{"formula": "Ca₃ZnGe₂", "sg": "No. 62", "xc": "r²SCAN+rVV10", "crystal density [g/cc]": 3.67, "E_hull (compound itself excluded from the hull) [meV atom⁻¹]": 38, "E_coh [eV/atom]": 3.38, "total DOS at the Fermi energy [per eV per atom]": 0.28}
{"formula": "half-Heusler ZrIrAs", "sg": "No. 216", "xc": "r²SCAN", "crystal density [g/cc]": 10.37, "E_hull (compound itself excluded from the hull) [meV atom⁻¹]": -44, "E_coh [eV/atom]": 6.29}
{"formula": "LaInO", "sg": "No. 129", "xc": "r²SCAN", "crystal density [g/cc]": 6.25, "E_hull (compound itself excluded from the hull) [meV atom⁻¹]": 29, "E_coh [eV/atom]": 5.34, "total DOS at the Fermi energy [per eV per atom]": 0.48}
{"formula": "FeAl₁₅Sb₁₂As₄", "sg": "No. 160", "xc": "r²SCAN+rVV10", "crystal density [g/cc]": 4.21, "E_hull (compound itself excluded from the hull) [meV atom⁻¹]": 71, "E_coh [eV/atom]": 3.59}
{"formula": "Ru₃AuAl₄", "sg": "No. 47", "xc": "r²SCAN", "crystal density [g/cc]": 9.19, "E_hull (compound itself excluded from the hull) [meV atom⁻¹]": -4, "E_coh [eV/atom]": 5.31, "total DOS at the Fermi energy [per eV per atom]": 0.19}
{"formula": "Ba₂Mn(AsO₄)₂", "sg": "No. 14", "xc": "r²SCAN+U", "crystal density [g/cc]": 4.78, "E_hull (compound itself excluded from the hull) [meV atom⁻¹]": 5}
{"formula": "La₃SiBr₃", "sg": "No. 214", "xc": "r²SCAN", "crystal density [g/cc]": 4.91, "E_hull (compound itself excluded from the hull) [meV atom⁻¹]": -41, "E_coh [eV/atom]": 4.65, "total DOS at the Fermi energy [per eV per atom]": 0.41}
{"formula": "rock-salt SnAs", "sg": "Fm-3m", "xc": "r²SCAN+rVV10", "crystal density [g/cc]": 6.86, "E_hull (compound itself excluded from the hull) [meV atom⁻¹]": -8, "E_coh [eV/atom]": 3.35, "total DOS at the Fermi energy [per eV per atom]": 0.30}
{"formula": "Ba₃SnS₄", "sg": "No. 221", "xc": "r²SCAN", "crystal density [g/cc]": 4.38, "E_hull (compound itself excluded from the hull) [meV atom⁻¹]": 87, "E_coh [eV/atom]": 4.53}
{"formula": "Ba3SnN", "sg": "P4/mmm", "case": "no spin", "xc": "r²SCAN", "crystal density [g/cc]": 5.34, "E_coh [eV/atom]": 3.51, "total DOS at the Fermi energy [per eV per atom]": 1.239}
{"formula": "BeHf₆N₄", "sg": "No. 63", "xc": "r²SCAN", "crystal density [g/cc]": 12.98, "E_hull (compound itself excluded from the hull) [meV atom⁻¹]": 18, "E_coh [eV/atom]": 7.02, "total DOS at the Fermi energy [per eV per atom]": 0.39}
{"formula": "tetragonal CuRh₂O₄", "xc": "r²SCAN", "crystal density [g/cc]": 7.27, "E_hull (compound itself excluded from the hull) [meV atom⁻¹]": 19, "E_coh [eV/atom]": 4.59, "total DOS at the Fermi energy [per eV per atom]": 0.33}
{"formula": "Ca₄RuN₄", "sg": "No. 2", "xc": "r²SCAN", "crystal density [g/cc]": 3.86, "E_hull (compound itself excluded from the hull) [meV atom⁻¹]": 95, "E_coh [eV/atom]": 4.53}
{"formula": "HgGa₄As₄S", "sg": "No. 160", "xc": "r²SCAN", "crystal density [g/cc]": 5.78, "E_hull (compound itself excluded from the hull) [meV atom⁻¹]": 13, "E_coh [eV/atom]": 3.05}
{"formula": "Fe2ReAl", "sg": "P4/mmm", "xc": "r²SCAN", "crystal density [g/cc]": 10.49, "E_hull (compound itself excluded from the hull) [meV atom⁻¹]": 69, "E_coh [eV/atom]": 5.26, "total DOS at the Fermi energy [per eV per atom]": 0.24}
{"formula": "K₄Sn₃Se₈", "sg": "No. 68", "expt.": "K4Sn3Se8 (orthorhombic): density 4.08 g/cm³ (X-ray density)", "xc": "r²SCAN+rVV10", "crystal density [g/cc]": 4.09, "E_hull (compound itself excluded from the hull) [meV atom⁻¹]": -1, "E_coh [eV/atom]": 3.31}
{"formula": "Ge₃As₂Te₆", "sg": "No. 166", "expt.": "density 6.29 g/cm³ (trigonal, X-ray density)", "xc": "rev-vdW-DF2", "crystal density [g/cc]": 6.25, "E_hull (compound itself excluded from the hull) [meV atom⁻¹]": 9}
{"formula": "Y5Ti3N8", "sg": "R-3m", "xc": "r²SCAN", "crystal density [g/cc]": 5.84, "E_hull (compound itself excluded from the hull) [meV atom⁻¹]": 144, "E_coh [eV/atom]": 6.37, "total DOS at the Fermi energy [per eV per atom]": 0.29}
{"formula": "Zr₂Mn₃Ni", "sg": "No. 166", "xc": "r²SCAN", "crystal density [g/cc]": 7.03, "E_hull (compound itself excluded from the hull) [meV atom⁻¹]": 0, "E_coh [eV/atom]": 4.53, "total DOS at the Fermi energy [per eV per atom]": 0.55}
{"formula": "W16O", "sg": "P-4m2", "case": "no spin", "xc": "r²SCAN", "crystal density [g/cc]": 18.62, "E_coh [eV/atom]": 7.63, "total DOS at the Fermi energy [per eV per atom]": 0.447}
{"formula": "Zn₃SeS₂", "sg": "No. 9", "xc": "r²SCAN", "crystal density [g/cc]": 4.56, "E_hull (compound itself excluded from the hull) [meV atom⁻¹]": 6, "E_coh [eV/atom]": 3.07}
{"formula": "Cu2WO4", "sg": "P-1", "xc": "r²SCAN", "crystal density [g/cc]": 7.10, "E_hull (compound itself excluded from the hull) [meV atom⁻¹]": 54, "E_coh [eV/atom]": 5.36}
{"formula": "MgB₂C₂", "sg": "No. 72", "xc": "r²SCAN", "crystal density [g/cc]": 2.55, "E_hull (compound itself excluded from the hull) [meV atom⁻¹]": 140, "E_coh [eV/atom]": 5.95}
{"formula": "Sr₂Au₃Sn₅", "sg": "No. 36", "xc": "r²SCAN+rVV10", "crystal density [g/cc]": 9.06, "E_hull (compound itself excluded from the hull) [meV atom⁻¹]": 52, "E_coh [eV/atom]": 3.76, "total DOS at the Fermi energy [per eV per atom]": 0.39}
{"formula": "Rb₃As", "sg": "No. 194", "xc": "optB86b-vdW", "crystal density [g/cc]": 3.28, "E_hull (compound itself excluded from the hull) [meV atom⁻¹]": -60, "total DOS at the Fermi energy [per eV per atom]": 0.06}
{"formula": "cubic BaSnO3", "sg": "Pm-3m", "expt.": "density 7.24 g/cm³ (cubic, 298 K)", "xc": "r²SCAN", "crystal density [g/cc]": 7.16, "E_hull (compound itself excluded from the hull) [meV atom⁻¹]": -36, "E_coh [eV/atom]": 5.23}
{"formula": "Cu₃BSe₄", "sg": "No. 121", "xc": "r²SCANh", "crystal density [g/cc]": 5.81, "E_hull (compound itself excluded from the hull) [meV atom⁻¹]": 0}
{"formula": "Sc₂ZnN", "sg": "No. 63", "xc": "r²SCAN+rVV10", "crystal density [g/cc]": 4.71, "E_hull (compound itself excluded from the hull) [meV atom⁻¹]": 58, "E_coh [eV/atom]": 5.00, "total DOS at the Fermi energy [per eV per atom]": 0.43}
{"formula": "Sr₃Al₃Si₂", "sg": "No. 63", "xc": "r²SCAN", "crystal density [g/cc]": 3.09, "E_hull (compound itself excluded from the hull) [meV atom⁻¹]": 9, "E_coh [eV/atom]": 3.62, "total DOS at the Fermi energy [per eV per atom]": 0.31}
{"formula": "Li₂NiSn₃O₈", "sg": "No. 166", "xc": "r²SCAN+U", "crystal density [g/cc]": 5.58, "E_hull (compound itself excluded from the hull) [meV atom⁻¹]": 9}
{"formula": "ScPd15Cu4", "sg": "P4/mmm", "xc": "r²SCAN", "crystal density [g/cc]": 10.89, "E_hull (compound itself excluded from the hull) [meV atom⁻¹]": 18, "E_coh [eV/atom]": 4.28, "total DOS at the Fermi energy [per eV per atom]": 0.95}
{"formula": "SrSc₄Pd₅", "sg": "No. 123", "xc": "r²SCAN", "crystal density [g/cc]": 6.91, "E_hull (compound itself excluded from the hull) [meV atom⁻¹]": 10, "E_coh [eV/atom]": 4.68, "total DOS at the Fermi energy [per eV per atom]": 0.54}